amorphous La0.9Si0.1O1.55 in contact with 4H-SiC was studied in r²SCAN (remark: a learned potential made the glass), where its insulator density equals 5.859 g/cc and its ε_inf (insulator) equals 4.003.

Within r²SCAN, amorphous Mg0.7Si0.3O0.95N0.24 in contact with GaN (remark: a learned potential made the glass) is found to have an insulator density of 2.810 g/cc and an ε_inf (insulator) of 2.908.

amorphous P0.9Si0.1O2.45 in contact with Si was studied in r²SCAN (remark: a learned potential made the glass; this method failed its lab check), where its insulator density equals 1.962 g/cc and its ε_inf (insulator) equals 2.000.

amorphous Mg0.6Zr0.4O1.4 in contact with Ge7Sn was studied in r²SCAN (remark: a learned potential made the glass; this method failed its lab check), where its insulator density equals 4.091 g/cc and its ε_inf (insulator) equals 3.584.

Within r²SCAN, amorphous La0.5Sc0.5O1.29N0.14 in contact with GaN (remark: a learned potential made the glass) is found to have an insulator density of 5.031 g/cc and an ε_inf (insulator) of 4.410.

Within r²SCAN, amorphous Y0.7Zr0.3O1.65 on GaN (remark: a learned potential made the glass) is found to have an insulator density of 5.085 g/cc and an ε_inf (insulator) of 3.978.

amorphous Mg2Ta2O7 in contact with GaN was studied in r²SCAN (remark: a learned potential made the glass), where its insulator density equals 5.993 g/cc and its ε_inf (insulator) equals 3.487.

amorphous Zr0.9Zn0.1O1.38N0.35 in contact with Si was studied in r²SCAN (remark: a learned potential made the glass; this method failed its lab check), where its insulator density equals 5.403 g/cc and its ε_inf (insulator) equals 5.216.